First-principles data

SrAcMgAsO₆ (space group P4/nmm) by HSE06 -> theoretical direct band gap 4.74 eV, theoretical electronic band gap Eg with SOC included 4.74 eV
titanium zinc gallium arsenide (TiZnGa₁₄As₁₆) (space group R3m) by r2SCAN -> shear modulus G 41 GPa, tensile modulus 104 GPa
potassium sodium barium oxide (KNaBaO₂) (space group P3̄m1) by r²SCAN+rVV10 -> magnetization M 0.00 μB/atom
BC₂N (space group Cm) by r2SCAN -> volumetric mass density 2.19 g/cm3, ΔE vs. competing phases 178 meV atom⁻¹, cohesive energy 7.06 eV/atom
tetragonal SiS₂ (110) surface (space group I4̄2d) by r2SCAN -> IP 7.03 eV
strontium lead molybdenum oxide (SrPbMo₂O₈) (space group I4̄) by r²SCAN+rVV10 -> ΔEf -2.40 eV/atom
sodium chromium arsenide (NaCrAs) (space group P4/nmm) by r²SCAN+rVV10 -> compression modulus 45 GPa
NaOH (space group P4/nmm) by r²SCAN+rVV10 -> magnetization M 0.00 μB/atom
TlGa3(BO3)4 (space group R-3) by r2SCAN -> volumetric mass density 5.82 g/cm3, ΔE vs. competing phases 10 meV atom⁻¹, cohesive energy 5.65 eV/atom
scandium copper antimonide (ScCuSb) (space group P6₃mc), (112̄3) facet by PBEsol -> surface formation energy 1.28 J/m²
intermetallic LaNi₂Zn₃ (011) surface (space group Amm2) by RPBE (remark: on the LaZn side of (011), next to La and Zn) -> dissociation barrier of adsorbed N₂ (RPBE) 0.93 eV, dissociative adsorption barrier of gas-phase N₂ (RPBE) 0.54 eV, dissociative chemisorption energy of N₂ with fragments on neighbouring sites at the RPBE level -1.12 eV, RPBE transition-state energy for N₂ dissociation 0.54 eV
Sc3Ti2Si3 (space group P63/mcm) by r2SCAN -> volumetric mass density 3.68 g/cm3, ΔE vs. competing phases 13 meV atom⁻¹, cohesive energy 5.23 eV/atom, N(EF) 0.67 per eV per atom
CsHf8Zr4N16 (space group R-3m) by r2SCAN -> volume per atom 16.4 Å3/atom
TlBi₃In₇SbS₁₈ (space group Pm) by HSE06+D3 -> magnetization M 0.00 μB/atom
magnesium vanadium oxide (Mg₃V₂O₅) (space group C2/m) by r²SCAN+U -> ΔEf -2.67 eV/atom
scandium aluminum tungsten oxide (ScAlWO₆) (space group P3̄1c) by r2SCAN -> volumetric mass density 6.05 g/cm3, ΔE vs. competing phases 40 meV atom⁻¹, cohesive energy 6.61 eV/atom
lithium scandium selenide (LiScSe₂) (space group R3̄m), neutral vacancy on the Se sublattice by r²SCAN+rVV10 -> change in total supercell magnetisation on introducing a vacancy 1.05 Bohr magnetons
TlBiSn6Te8 (space group Fm-3m) by r²SCAN+rVV10 -> magnetization M 0.00 μB/atom
magnesium cadmium telluride (Mg₄CdTe₅) (space group I4̄m2) by HSE06+D3 -> ΔEf -0.87 eV/atom
intermetallic NbTcOsAl (space group F4̄3m) by r2SCAN -> shear modulus G 109 GPa, tensile modulus 285 GPa
RaYZn7Sc15O32 (space group R3m) by r²SCANh -> ΔEf -3.23 eV/atom
LiCu6O8 (space group P-1) by r2SCAN -> theoretical E_gap 0.00 eV
NaAu(SO₄)₂ (space group P2₁/c) by r2SCAN -> volumetric mass density 4.17 g/cm3, ΔE vs. competing phases -27 meV atom⁻¹, cohesive energy 4.05 eV/atom
ZnIn2Se4 (space group I-4), (110) surface by r²SCAN+rVV10 (remark: may be polar) -> surface formation energy 0.69 J/m²
SrThCu₂Ge₂N₂ (111) surface (space group P4mm) by r2SCAN (remark: on the second side of (111), with the saddle 0.24 eV below the gas) -> ΔE‡_diss from NH₃(g) (r²SCAN) 0.00 eV
sodium bismuth oxide (NaBiO₃) (space group Pn3̄) by HSE06 -> theoretical direct band gap 2.24 eV
LaY₂Ni₂CuSi₅S (space group Pmmn) by r2SCAN -> volumetric mass density 5.41 g/cm3, ΔE vs. competing phases 33 meV atom⁻¹, cohesive energy 5.30 eV/atom, N(EF) 0.23 per eV per atom
magnesium technetium silicide (MgTcSi₆₂) (space group R3m) by r2SCAN -> ΔEf 0.06 eV/atom
K₇La₅H₂O₁₀ (011̄8) surface (space group P3̄m1) by r2SCAN -> IP 3.60 eV
cobalt oxide (Co₂O₃) (space group Fddd) by r2SCAN -> ΔEf -1.21 eV/atom
nickel platinum oxide (NiPtO₃) (space group P2₁/c) by r²SCAN+U -> magnetization M 0.00 μB/atom
Mg5Ta4O15 (space group P1) by r²SCAN, harmonic -> r2SCAN-calculated lowest optical vibrational frequency at Γ (minus sign for imaginary modes) 81 cm^-1, frequency of the top phonon branch at Γ at the r2SCAN level, ignoring LO-TO splitting 865 cm^-1, ω_min at cell-doubling q-points (r2SCAN, negative if imaginary) 41 cm^-1, wavenumber of the largest imaginary mode at the r²SCAN level (written as negative, 0 if absent) 0 cm^-1, highest lattice vibrational frequency from the r2SCAN meta-GGA 866 cm^-1, r²SCAN mean phonon frequency 390 cm^-1